Calculated properties

Li4Mg3O5 [R-3m, #166] by DFT (r2SCAN) => bulk modulus K 124 GPa
PbZrO4 [I41/a, #88] by DFT (r2SCAN) => bulk modulus K 172 GPa
Be7P3ON9 [Pmc21] by r2SCAN+rVV10 => bulk modulus K 234 GPa
MgZnAlO2(BO3) [Pmc21, #26] by DFT (r2SCAN) => bulk modulus K 188 GPa
YCoSi2 [Cmcm] by DFT (r2SCAN) => bulk modulus K 133 GPa
Ta3AsS6 [P6322] by r2SCAN+rVV10 => bulk modulus K 89 GPa
Zr2Fe3Ni [R-3m, #166] by DFT (r2SCAN) => bulk modulus K 143 GPa
Pd4Hg2SbTe2 [P63/mmc] by DFT (r2SCAN) => bulk modulus K 96 GPa